{"compound": "pristine (1̄11) facet of m-HfO₂", "system": "S atom (bonded to H and C, and to Hf of the surface; donating an H bond to O) of intact adsorbed MeSH, coverage 0.76 × 10¹⁴ cm⁻²", "method": "r²SCAN+rVV10", "remark": "at best metastable, as a reacted form is lower", "S-H bond distance [angstrom]": 1.38, "S-C bond distance [angstrom]": 1.81, "S–Hf bond length to the surface [angstrom]": 2.76, "hydrogen-bond distance from the donated H to the O acceptor [angstrom]": 1.87, "vertical distance above the highest heavy atom of the adsorbate-free surface [angstrom]": 1.5}